Relaxed structures from a DFT study of Ir(CH3C(O)CHC(CH2)O)(acac)2 adsorbed on Ir(100)

They can include metastable forms and reference structures, such as a clean host or a free molecule. Learned potentials proposed many of the starting structures, and made any amorphous part.

A slab (C15H20Ir126O6), relaxed in rev-vdW-DF2 with the first 75 atoms held:
167
Lattice="13.643 0 0 0 13.643 0 0 0 27.5" pbc="T T F"
Ir 0 0 6
Ir 2.729 0 6
Ir 5.457 0 6
Ir 8.186 0 6
Ir 10.914 0 6
Ir 0 2.729 6
Ir 2.729 2.729 6
Ir 5.457 2.729 6
Ir 8.186 2.729 6
Ir 10.914 2.729 6
Ir 0 5.457 6
Ir 2.729 5.457 6
Ir 5.457 5.457 6
Ir 8.186 5.457 6
Ir 10.914 5.457 6
Ir 0 8.186 6
Ir 2.729 8.186 6
Ir 5.457 8.186 6
Ir 8.186 8.186 6
Ir 10.914 8.186 6
Ir 0 10.914 6
Ir 2.729 10.914 6
Ir 5.457 10.914 6
Ir 8.186 10.914 6
Ir 10.914 10.914 6
Ir 1.364 1.364 7.929
Ir 4.093 1.364 7.929
Ir 6.822 1.364 7.929
Ir 9.55 1.364 7.929
Ir 12.279 1.364 7.929
Ir 1.364 4.093 7.929
Ir 4.093 4.093 7.929
Ir 6.822 4.093 7.929
Ir 9.55 4.093 7.929
Ir 12.279 4.093 7.929
Ir 1.364 6.822 7.929
Ir 4.093 6.822 7.929
Ir 6.822 6.822 7.929
Ir 9.55 6.822 7.929
Ir 12.279 6.822 7.929
Ir 1.364 9.55 7.929
Ir 4.093 9.55 7.929
Ir 6.822 9.55 7.929
Ir 9.55 9.55 7.929
Ir 12.279 9.55 7.929
Ir 1.364 12.279 7.929
Ir 4.093 12.279 7.929
Ir 6.822 12.279 7.929
Ir 9.55 12.279 7.929
Ir 12.279 12.279 7.929
Ir 0 0 9.859
Ir 2.729 0 9.859
Ir 5.457 0 9.859
Ir 8.186 0 9.859
Ir 10.914 0 9.859
Ir 0 2.729 9.859
Ir 2.729 2.729 9.859
Ir 5.457 2.729 9.859
Ir 8.186 2.729 9.859
Ir 10.914 2.729 9.859
Ir 0 5.457 9.859
Ir 2.729 5.457 9.859
Ir 5.457 5.457 9.859
Ir 8.186 5.457 9.859
Ir 10.914 5.457 9.859
Ir 0 8.186 9.859
Ir 2.729 8.186 9.859
Ir 5.457 8.186 9.859
Ir 8.186 8.186 9.859
Ir 10.914 8.186 9.859
Ir 0 10.914 9.859
Ir 2.729 10.914 9.859
Ir 5.457 10.914 9.859
Ir 8.186 10.914 9.859
Ir 10.914 10.914 9.859
Ir 1.362 1.364 11.801
Ir 4.084 1.364 11.788
Ir 6.826 1.368 11.786
Ir 9.557 1.367 11.791
Ir 12.285 1.367 11.791
Ir 1.373 4.104 11.828
Ir 4.09 4.119 11.843
Ir 6.821 4.097 11.826
Ir 9.54 4.103 11.819
Ir 12.281 4.087 11.799
Ir 1.378 6.818 11.82
Ir 4.087 6.797 11.804
Ir 6.83 6.798 11.816
Ir 9.534 6.816 11.821
Ir 12.275 6.82 11.782
Ir 1.371 9.553 11.826
Ir 4.084 9.557 11.803
Ir 6.846 9.582 11.8
Ir 9.545 9.562 11.83
Ir 12.271 9.567 11.806
Ir 1.378 12.269 11.829
Ir 4.082 12.275 11.812
Ir 6.828 12.272 11.812
Ir 9.556 12.262 11.846
Ir 12.271 12.275 11.815
Ir 0.002 0.003 13.626
Ir 2.731 0.016 13.627
Ir 5.449 0.002 13.614
Ir 8.177 0.043 13.601
Ir 10.93 0.032 13.616
Ir 2.73 2.707 13.627
Ir 5.451 2.685 13.609
Ir 8.191 2.712 13.618
Ir 10.915 2.731 13.624
Ir 13.64 2.723 13.628
Ir 10.933 5.454 13.614
Ir 13.609 5.462 13.621
Ir 5.473 8.187 13.597
Ir 10.92 8.164 13.602
Ir 13.615 8.183 13.613
Ir 0.004 10.917 13.616
Ir 2.68 5.435 13.725
Ir 5.445 5.463 13.681
Ir 8.225 5.466 13.738
Ir 2.731 8.173 13.656
Ir 8.185 8.212 13.675
Ir 2.75 10.919 13.711
Ir 5.484 10.929 13.661
Ir 10.949 10.921 13.709
Ir 8.177 10.958 13.891
Ir 6.648 9.441 15.42
H 9.197 12.801 15.56
O 5.661 5.375 15.78
O 2.874 5.737 15.809
C 2.753 8.13 15.774
C 2.928 10.659 15.844
O 10.872 10.76 15.79
C 8.734 11.802 15.819
C 8.052 5.544 15.929
H 1.668 8.287 15.962
C 6.784 4.849 16.096
C 3.553 9.346 16.081
H 10.333 6.827 16.231
H 1.879 10.692 16.174
H 6.751 0.25 16.317
H 8.911 4.957 16.277
C 8.162 6.965 16.324
H 3.522 11.477 16.268
C 3.103 6.825 16.391
C 9.835 11.056 16.445
H 5.903 2.926 16.471
H 9.698 8.481 16.451
O 4.75 9.23 16.497
O 7.15 7.672 16.624
H 7.694 2.976 16.683
C 9.546 7.428 16.708
C 7.539 11.969 16.669
C 6.755 3.533 16.815
O 6.827 10.97 16.941
C 7.138 13.312 17.181
H 8 0.227 17.575
H 4.728 7.06 17.693
C 3.667 6.766 17.77
H 9.627 7.32 17.807
H 6.622 3.746 17.892
C 9.848 10.757 17.914
H 6.343 13.219 17.931
H 3.589 5.747 18.168
H 8.975 10.148 18.19
H 10.773 10.235 18.185
H 3.179 7.496 18.432
H 9.779 11.699 18.483

A slab (C15H20Ir126O6), relaxed in rev-vdW-DF2 with the first 75 atoms held:
167
Lattice="13.643 0 0 0 13.643 0 0 0 27.5" pbc="T T F"
Ir 0 0 6
Ir 2.729 0 6
Ir 5.457 0 6
Ir 8.186 0 6
Ir 10.914 0 6
Ir 0 2.729 6
Ir 2.729 2.729 6
Ir 5.457 2.729 6
Ir 8.186 2.729 6
Ir 10.914 2.729 6
Ir 0 5.457 6
Ir 2.729 5.457 6
Ir 5.457 5.457 6
Ir 8.186 5.457 6
Ir 10.914 5.457 6
Ir 0 8.186 6
Ir 2.729 8.186 6
Ir 5.457 8.186 6
Ir 8.186 8.186 6
Ir 10.914 8.186 6
Ir 0 10.914 6
Ir 2.729 10.914 6
Ir 5.457 10.914 6
Ir 8.186 10.914 6
Ir 10.914 10.914 6
Ir 1.364 1.364 7.929
Ir 4.093 1.364 7.929
Ir 6.822 1.364 7.929
Ir 9.55 1.364 7.929
Ir 12.279 1.364 7.929
Ir 1.364 4.093 7.929
Ir 4.093 4.093 7.929
Ir 6.822 4.093 7.929
Ir 9.55 4.093 7.929
Ir 12.279 4.093 7.929
Ir 1.364 6.822 7.929
Ir 4.093 6.822 7.929
Ir 6.822 6.822 7.929
Ir 9.55 6.822 7.929
Ir 12.279 6.822 7.929
Ir 1.364 9.55 7.929
Ir 4.093 9.55 7.929
Ir 6.822 9.55 7.929
Ir 9.55 9.55 7.929
Ir 12.279 9.55 7.929
Ir 1.364 12.279 7.929
Ir 4.093 12.279 7.929
Ir 6.822 12.279 7.929
Ir 9.55 12.279 7.929
Ir 12.279 12.279 7.929
Ir 0 0 9.859
Ir 2.729 0 9.859
Ir 5.457 0 9.859
Ir 8.186 0 9.859
Ir 10.914 0 9.859
Ir 0 2.729 9.859
Ir 2.729 2.729 9.859
Ir 5.457 2.729 9.859
Ir 8.186 2.729 9.859
Ir 10.914 2.729 9.859
Ir 0 5.457 9.859
Ir 2.729 5.457 9.859
Ir 5.457 5.457 9.859
Ir 8.186 5.457 9.859
Ir 10.914 5.457 9.859
Ir 0 8.186 9.859
Ir 2.729 8.186 9.859
Ir 5.457 8.186 9.859
Ir 8.186 8.186 9.859
Ir 10.914 8.186 9.859
Ir 0 10.914 9.859
Ir 2.729 10.914 9.859
Ir 5.457 10.914 9.859
Ir 8.186 10.914 9.859
Ir 10.914 10.914 9.859
Ir 1.359 1.371 11.806
Ir 4.076 1.377 11.825
Ir 6.816 1.365 11.803
Ir 9.541 1.362 11.799
Ir 12.268 1.361 11.796
Ir 1.37 4.09 11.793
Ir 4.103 4.07 11.827
Ir 6.811 4.101 11.831
Ir 9.553 4.105 11.818
Ir 12.277 4.105 11.811
Ir 4.109 6.808 11.775
Ir 6.827 6.817 11.818
Ir 9.556 6.815 11.827
Ir 12.301 6.833 11.842
Ir 1.356 6.858 11.806
Ir 1.37 9.538 11.813
Ir 9.555 9.542 11.806
Ir 12.288 9.534 11.839
Ir 4.085 9.576 11.822
Ir 6.821 9.551 11.811
Ir 1.361 12.294 11.794
Ir 4.074 12.263 11.838
Ir 6.816 12.278 11.805
Ir 9.538 12.282 11.796
Ir 12.265 12.279 11.8
Ir 2.722 0.006 13.619
Ir 5.455 -0.001 13.631
Ir 8.181 0 13.627
Ir 13.635 0.011 13.611
Ir 5.474 2.704 13.639
Ir 8.181 2.729 13.627
Ir 10.89 2.699 13.6
Ir 13.603 2.729 13.648
Ir 2.725 5.446 13.578
Ir 8.191 5.457 13.64
Ir 2.74 8.199 13.632
Ir 8.194 8.187 13.631
Ir 10.908 8.192 13.639
Ir 5.479 10.925 13.637
Ir 8.186 10.911 13.627
Ir 10.895 10.922 13.619
Ir 13.641 10.944 13.622
Ir 10.91 13.632 13.622
Ir 2.732 2.722 13.713
Ir 0.019 5.43 13.707
Ir 10.94 5.432 13.708
Ir 5.43 5.452 13.711
Ir 5.465 8.173 13.669
Ir 2.709 10.923 13.72
Ir 13.635 8.216 13.929
Ir 1.675 6.687 15.555
C 4.745 7.678 15.621
O 3.337 7.953 15.56
O 1.99 10.618 15.603
C 0.624 10.696 15.632
C 13.572 3.309 15.67
C 13.129 4.801 15.673
C 11.64 5.052 15.698
C 5.112 6.223 15.745
O 2.308 2.806 15.787
C 13.476 9.341 15.778
H 12.423 9.649 15.86
H 11.056 4.21 16.103
H 6.155 6.145 16.088
H 12.792 2.718 16.184
H 0.607 12.762 16.241
H 11.434 5.977 16.255
C 1.221 3.038 16.366
C 4.274 5.319 16.536
O 0.206 5.663 16.453
H 5.032 9.623 16.526
C 0.17 11.806 16.572
H 12.718 11.905 16.59
H 6.411 8.503 16.726
C 5.315 8.577 16.709
O 3.041 5.469 16.778
H 4.402 3.22 16.924
H 5.993 4.045 16.895
C 0.176 8.676 17.066
C 4.942 4.139 17.194
O 1.175 7.956 17.265
H 0.545 11.6 17.591
H 4.911 8.267 17.69
C 1.218 3.029 17.859
H 11.986 8.328 18.043
H 0.423 2.366 18.233
H 0.983 4.054 18.195
C 12.898 8.924 18.226
H 2.191 2.722 18.258
H 4.874 4.261 18.287
H 12.582 9.974 18.286
H 13.358 8.594 19.164

A slab (C15H20Ir126O6), relaxed in rev-vdW-DF2 with the first 75 atoms held:
167
Lattice="13.643 0 0 0 13.643 0 0 0 27.5" pbc="T T F"
Ir 0 0 6
Ir 2.729 0 6
Ir 5.457 0 6
Ir 8.186 0 6
Ir 10.914 0 6
Ir 0 2.729 6
Ir 2.729 2.729 6
Ir 5.457 2.729 6
Ir 8.186 2.729 6
Ir 10.914 2.729 6
Ir 0 5.457 6
Ir 2.729 5.457 6
Ir 5.457 5.457 6
Ir 8.186 5.457 6
Ir 10.914 5.457 6
Ir 0 8.186 6
Ir 2.729 8.186 6
Ir 5.457 8.186 6
Ir 8.186 8.186 6
Ir 10.914 8.186 6
Ir 0 10.914 6
Ir 2.729 10.914 6
Ir 5.457 10.914 6
Ir 8.186 10.914 6
Ir 10.914 10.914 6
Ir 1.364 1.364 7.929
Ir 4.093 1.364 7.929
Ir 6.822 1.364 7.929
Ir 9.55 1.364 7.929
Ir 12.279 1.364 7.929
Ir 1.364 4.093 7.929
Ir 4.093 4.093 7.929
Ir 6.822 4.093 7.929
Ir 9.55 4.093 7.929
Ir 12.279 4.093 7.929
Ir 1.364 6.822 7.929
Ir 4.093 6.822 7.929
Ir 6.822 6.822 7.929
Ir 9.55 6.822 7.929
Ir 12.279 6.822 7.929
Ir 1.364 9.55 7.929
Ir 4.093 9.55 7.929
Ir 6.822 9.55 7.929
Ir 9.55 9.55 7.929
Ir 12.279 9.55 7.929
Ir 1.364 12.279 7.929
Ir 4.093 12.279 7.929
Ir 6.822 12.279 7.929
Ir 9.55 12.279 7.929
Ir 12.279 12.279 7.929
Ir 0 0 9.859
Ir 2.729 0 9.859
Ir 5.457 0 9.859
Ir 8.186 0 9.859
Ir 10.914 0 9.859
Ir 0 2.729 9.859
Ir 2.729 2.729 9.859
Ir 5.457 2.729 9.859
Ir 8.186 2.729 9.859
Ir 10.914 2.729 9.859
Ir 0 5.457 9.859
Ir 2.729 5.457 9.859
Ir 5.457 5.457 9.859
Ir 8.186 5.457 9.859
Ir 10.914 5.457 9.859
Ir 0 8.186 9.859
Ir 2.729 8.186 9.859
Ir 5.457 8.186 9.859
Ir 8.186 8.186 9.859
Ir 10.914 8.186 9.859
Ir 0 10.914 9.859
Ir 2.729 10.914 9.859
Ir 5.457 10.914 9.859
Ir 8.186 10.914 9.859
Ir 10.914 10.914 9.859
Ir 12.288 1.34 11.798
Ir 6.826 1.382 11.825
Ir 9.545 1.359 11.803
Ir 1.368 4.087 11.834
Ir 6.822 4.101 11.805
Ir 9.543 4.091 11.814
Ir 12.275 4.088 11.788
Ir 1.359 6.813 11.801
Ir 4.1 6.822 11.798
Ir 6.832 6.821 11.808
Ir 9.538 6.809 11.817
Ir 12.278 6.837 11.807
Ir 1.359 9.543 11.791
Ir 4.093 9.539 11.796
Ir 9.549 9.548 11.797
Ir 12.274 9.544 11.804
Ir 6.825 9.555 11.794
Ir 1.362 12.295 11.828
Ir 4.094 12.288 11.806
Ir 6.821 12.272 11.799
Ir 9.55 12.266 11.803
Ir 12.279 12.269 11.81
Ir 1.387 1.355 11.86
Ir 4.082 1.379 11.862
Ir 4.06 4.102 11.857
Ir 10.942 2.715 13.606
Ir 13.604 2.719 13.61
Ir 5.45 5.491 13.622
Ir 10.912 5.458 13.601
Ir 5.472 8.204 13.619
Ir 8.19 8.206 13.626
Ir 10.914 8.188 13.631
Ir 2.735 10.896 13.594
Ir 5.458 10.91 13.623
Ir 8.188 10.904 13.625
Ir 10.915 10.899 13.627
Ir 13.64 10.886 13.611
Ir 5.482 13.621 13.626
Ir 8.185 13.608 13.619
Ir 10.893 13.636 13.616
Ir 8.221 2.616 13.725
Ir 5.486 2.762 13.679
Ir 13.577 5.423 13.685
Ir 2.718 5.479 13.679
Ir 8.167 5.562 13.694
Ir 0.041 8.161 13.695
Ir 2.765 8.273 13.659
Ir 2.753 13.604 13.725
Ir 13.59 13.62 13.708
Ir 2.727 2.753 13.753
O 2.291 6.993 15.227
O 8.328 4.115 15.292
C 0.947 7.357 15.528
C 6.077 3.13 15.717
C 7.567 3.064 15.712
C 0.028 6.201 15.714
C 13.54 13.388 15.847
C 2.415 13.303 15.866
C 1.169 0.413 16.045
H 12.672 6.52 16.03
H 2.267 12.22 15.964
H 13.524 12.318 16.088
H 5.672 2.218 16.179
C 0.389 4.886 16.196
H 12.689 0.29 16.266
Ir 2.704 2.886 16.308
C 5.388 4.304 16.273
O 1.638 4.585 16.31
C 3.655 0.113 16.446
O 1.136 1.655 16.406
H 7.042 5.731 16.389
H 1.573 9.237 16.397
H 4.607 11.825 16.368
H 13.043 2.984 16.517
H 11.956 4.408 16.539
H 9.307 2.185 16.633
O 4.139 4.266 16.554
O 3.913 1.344 16.692
C 0.938 8.378 16.655
H 7.806 1.23 16.811
C 8.224 2.247 16.799
C 12.953 4.036 16.809
H 13.559 8.735 16.84
C 6.108 5.471 16.896
H 5.442 6.343 16.924
H 5.663 13.155 16.941
C 4.642 12.752 16.958
H 1.327 7.903 17.574
H 8.031 2.716 17.782
H 13.081 4.09 17.906
H 6.344 5.186 17.94
H 4.378 12.511 18.004

A slab (C15H20Ir126O6), relaxed in rev-vdW-DF2 with the first 75 atoms held:
167
Lattice="13.643 0 0 0 13.643 0 0 0 27.5" pbc="T T F"
Ir 0 0 6
Ir 2.729 0 6
Ir 5.457 0 6
Ir 8.186 0 6
Ir 10.914 0 6
Ir 0 2.729 6
Ir 2.729 2.729 6
Ir 5.457 2.729 6
Ir 8.186 2.729 6
Ir 10.914 2.729 6
Ir 0 5.457 6
Ir 2.729 5.457 6
Ir 5.457 5.457 6
Ir 8.186 5.457 6
Ir 10.914 5.457 6
Ir 0 8.186 6
Ir 2.729 8.186 6
Ir 5.457 8.186 6
Ir 8.186 8.186 6
Ir 10.914 8.186 6
Ir 0 10.914 6
Ir 2.729 10.914 6
Ir 5.457 10.914 6
Ir 8.186 10.914 6
Ir 10.914 10.914 6
Ir 1.364 1.364 7.929
Ir 4.093 1.364 7.929
Ir 6.822 1.364 7.929
Ir 9.55 1.364 7.929
Ir 12.279 1.364 7.929
Ir 1.364 4.093 7.929
Ir 4.093 4.093 7.929
Ir 6.822 4.093 7.929
Ir 9.55 4.093 7.929
Ir 12.279 4.093 7.929
Ir 1.364 6.822 7.929
Ir 4.093 6.822 7.929
Ir 6.822 6.822 7.929
Ir 9.55 6.822 7.929
Ir 12.279 6.822 7.929
Ir 1.364 9.55 7.929
Ir 4.093 9.55 7.929
Ir 6.822 9.55 7.929
Ir 9.55 9.55 7.929
Ir 12.279 9.55 7.929
Ir 1.364 12.279 7.929
Ir 4.093 12.279 7.929
Ir 6.822 12.279 7.929
Ir 9.55 12.279 7.929
Ir 12.279 12.279 7.929
Ir 0 0 9.859
Ir 2.729 0 9.859
Ir 5.457 0 9.859
Ir 8.186 0 9.859
Ir 10.914 0 9.859
Ir 0 2.729 9.859
Ir 2.729 2.729 9.859
Ir 5.457 2.729 9.859
Ir 8.186 2.729 9.859
Ir 10.914 2.729 9.859
Ir 0 5.457 9.859
Ir 2.729 5.457 9.859
Ir 5.457 5.457 9.859
Ir 8.186 5.457 9.859
Ir 10.914 5.457 9.859
Ir 0 8.186 9.859
Ir 2.729 8.186 9.859
Ir 5.457 8.186 9.859
Ir 8.186 8.186 9.859
Ir 10.914 8.186 9.859
Ir 0 10.914 9.859
Ir 2.729 10.914 9.859
Ir 5.457 10.914 9.859
Ir 8.186 10.914 9.859
Ir 10.914 10.914 9.859
Ir 1.357 1.363 11.85
Ir 4.07 1.36 11.823
Ir 6.819 1.36 11.788
Ir 9.569 1.351 11.814
Ir 12.285 1.394 11.826
Ir 1.374 4.093 11.823
Ir 4.093 4.084 11.815
Ir 6.818 4.096 11.803
Ir 9.531 4.096 11.813
Ir 12.284 4.104 11.8
Ir 1.374 6.815 11.789
Ir 4.105 6.822 11.796
Ir 6.817 6.824 11.796
Ir 9.538 6.827 11.793
Ir 12.286 6.818 11.783
Ir 6.82 9.548 11.799
Ir 1.368 9.558 11.803
Ir 4.099 9.55 11.802
Ir 9.558 9.561 11.821
Ir 12.281 9.555 11.807
Ir 4.081 12.275 11.81
Ir 6.839 12.28 11.806
Ir 9.57 12.269 11.85
Ir 12.252 12.295 11.841
Ir 1.35 12.289 11.852
Ir 5.474 2.728 13.618
Ir 2.745 5.484 13.615
Ir 5.466 5.455 13.626
Ir 8.178 5.465 13.625
Ir 10.909 5.485 13.603
Ir 13.636 5.514 13.633
Ir 0.005 8.163 13.6
Ir 2.735 8.181 13.615
Ir 5.46 8.181 13.627
Ir 8.18 8.18 13.627
Ir 10.907 8.16 13.603
Ir 2.746 10.885 13.626
Ir 5.46 10.909 13.626
Ir 8.162 10.891 13.627
Ir 5.462 13.635 13.605
Ir 13.61 0.012 13.672
Ir 2.776 2.739 13.703
Ir 8.184 2.685 13.669
Ir 13.624 2.722 13.674
Ir 10.927 2.803 13.666
Ir 0 10.857 13.682
Ir 10.917 10.887 13.732
Ir 2.74 13.608 13.696
Ir 8.091 13.609 13.671
Ir 10.95 0.063 13.771
O 9.386 0.494 15.22
C 8.989 1.838 15.498
O 0.396 3.781 15.527
C 10.124 2.819 15.649
C 2.777 0.091 15.835
C 2.495 2.632 15.839
H 9.663 3.803 15.821
C 11.772 10.507 15.755
C 13.265 10.726 15.822
H 11.523 9.449 15.906
C 1.939 1.262 16.011
C 1.592 3.77 16.007
H 3.829 0.256 16.104
H 0.085 8.616 16.116
Ir 12.754 13.599 16.175
O 0.705 1.213 16.343
H 3.479 2.774 16.304
O 0.103 11.915 16.273
H 2.349 12.827 16.273
H 7.143 1.165 16.41
H 1.45 9.73 16.421
C 10.841 11.387 16.403
C 0.364 9.602 16.531
C 7.992 1.822 16.646
C 11.218 2.695 16.615
H 1.413 5.814 16.649
H 9.291 9.889 16.559
O 11.092 12.618 16.67
O 11.953 1.702 16.831
H 7.611 2.836 16.833
H 11.638 4.777 16.782
H 3.057 5.114 16.842
H 8.74 11.584 16.77
C 1.979 4.908 16.901
C 9.552 10.87 16.972
C 11.487 3.915 17.454
H 8.493 1.448 17.558
H 0.101 9.624 17.605
H 1.748 4.616 17.942
H 12.377 3.768 18.077
H 10.612 4.143 18.084
H 9.667 10.788 18.067
